First-principles data

VASP (PBEsol) gives phosphorus-doped silicon (3×10¹⁴ cm⁻³) at a strain of −0.55% a binding energy of 34.1 meV, a rms radius of 3.30 nm and a freeze-out temperature of 51.5 K. VASP (r2SCAN) predicts that +0.44%-strained GaAs with magnesium doping of 1×10¹³ cm⁻³ has a binding energy of 20.5 meV, a rms radius of 4.59 nm and a freeze-out temperature of 28.0 K. effective-mass theory with HSE06 parameters and dopant level predicts that Si:Ga ([Ga] = 3×10¹³ cm⁻³, strain ε = +0.32%) has a binding energy of 46.2 meV. effective-mass theory with HSE06 parameters and dopant level gives +0.5%-strained GaP with carbon doping of 4×10¹³ cm⁻³ a binding energy of 46.2 meV and a rms radius of 2.43 nm. VASP (r2SCAN) gives +0.4%-strained GaAs with germanium doping of 1×10¹³ cm⁻³ a binding energy of 26.9 meV, a rms radius of 3.61 nm and a freeze-out temperature of 35.0 K. effective-mass theory with HSE06 parameters and dopant level gives +0.35%-strained Si with Al doping of 1 × 10¹⁵ cm⁻³ a binding energy of 43.4 meV and a rms radius of 2.51 nm. effective-mass theory with HSE06 parameters and dopant level predicts that InP doped with beryllium to a concentration of 2×10¹⁴ cm⁻³ at a strain of +0.6% has a binding energy of 33.2 meV and a rms radius of 2.98 nm.